Computed values

Hf2W2C3Si in P63/mmc by HSE06 -> D(E) averaged from about 0.4 eV below to about 0.4 eV above E$_{F}$ 0.286 states/eV per atom
MgY3Ag4 in P4/mmm, neutral Mg vacancy, 32-atom cell by BEEF-vdW -> D(E) averaged from about 0.4 eV below to about 0.4 eV above E$_{F}$ 0.818 states/eV per atom
Sr$_{2}$RuNbO$_{6}$ in Fm$\bar{3}$m, Pd$_{\mathrm{Ru}}$, 1 in 4 by mBEEF -> D(E) averaged from about 0.4 eV below to about 0.4 eV above E$_{F}$ 0.249 states/eV per atom
Sc$_{3}$RuAl$_{2}$ in P4/mmm, Ni$_{\mathrm{Ru}}$, 1 in 4 by HSE12 -> D(E) averaged from about 0.4 eV below to about 0.4 eV above E$_{F}$ 0.280 states/eV per atom
ZrMoSeTe$_{3}$ in P3m1, Va$_{\mathrm{Zr}}^{×}$, 24-atom cell by r²SCAN+rVV10 -> D(E) averaged from about 0.4 eV below to about 0.4 eV above E$_{F}$ 0.141 states/eV per atom
Zr5Ta3C4 in Cm by MS-PBEl -> D(E) averaged from about 0.4 eV below to about 0.4 eV above E$_{F}$ 0.550 states/eV per atom
Sc$_{3}$Co$_{2}$In$_{4}$ in P$\bar{6}$, Va$_{\mathrm{Co}}^{×}$ (9-fold site), 27-atom cell by HSE06 -> D(E) averaged from about 0.4 eV below to about 0.4 eV above E$_{F}$ 0.303 states/eV per atom, spin polarization near E$_{F}$ 1.73 %, total spin moment per cell 1.563 μ_B, maximum site-projected spin moment 1.380 μ_B
MnFe$_{2}$Co$_{4}$Pd$_{2}$ in P3m1, Ni$_{\mathrm{Pd}}$ (site 2 of 2), 25% Ni by r²SCAN -> D(E) averaged from about 0.4 eV below to about 0.4 eV above E$_{F}$ 0.750 states/eV per atom, spin polarization near E$_{F}$ -61.49 %, total spin moment per cell 35.45 μ_B, maximum site-projected spin moment 3.532 μ_B
La$_{3}$Co$_{2}$In$_{4}$ in P3, Zn$_{\mathrm{In}}$ (next to 3 In and 6 La), 1 in 12 by mBEEF (remark: doubtful: the result may owe much to the strain of another method's geometry) -> D(E) averaged from about 0.4 eV below to about 0.4 eV above E$_{F}$ 0.770 states/eV per atom
Mo15Si2Sb10 in Cm, middle pair by r²SCAN -> D(E) averaged from about 0.4 eV below to about 0.4 eV above E$_{F}$ 0.517 states/eV per atom, binding energy E$_{b}$ of the defect pair (negative for attraction) -0.104 eV
Zr$_{3}$Co$_{2}$PdAl$_{3}$ in P31m, Pd$_{\mathrm{Al}}^{×}$, 27-atom cell by r²SCAN -> D(E) averaged from about 0.4 eV below to about 0.4 eV above E$_{F}$ 0.631 states/eV per atom
SnGe7 in Imm2, neutral Ge vacancy (site 5 of 7), 32-atom cell by HSE06 -> D(E) averaged from about 0.4 eV below to about 0.4 eV above E$_{F}$ 0.139 states/eV per atom
Ru$_{7}$CoAl$_{8}$ in Cmmm, Co$_{\mathrm{Al}}^{×}$ (next to 8 Ru), 32-atom cell by PBEsol -> D(E) averaged from about 0.4 eV below to about 0.4 eV above E$_{F}$ 0.801 states/eV per atom, spin polarization near E$_{F}$ -7.58 %, total spin moment per cell 1.537 μ_B, maximum site-projected spin moment 1.204 μ_B
La$_{2}$Co$_{5}$B$_{4}$ in Fmmm, Rh$_{\mathrm{Co}}$ (site 2 of 3), 1 in 15 by r²SCAN+rVV10 -> D(E) averaged from about 0.4 eV below to about 0.4 eV above E$_{F}$ 0.420 states/eV per atom
W$_{8}$Mo in I4/mmm, Mo$_{\mathrm{W}}^{×}$ (next to 2 Mo and 6 W), 27-atom cell by r²SCAN -> D(E) averaged from about 0.4 eV below to about 0.4 eV above E$_{F}$ 0.481 states/eV per atom
Hf$_{3}$Ta$_{2}$Ga$_{3}$ in P6$_{3}$/mcm by PBEsol -> D(E) averaged from about 0.4 eV below to about 0.4 eV above E$_{F}$ 0.564 states/eV per atom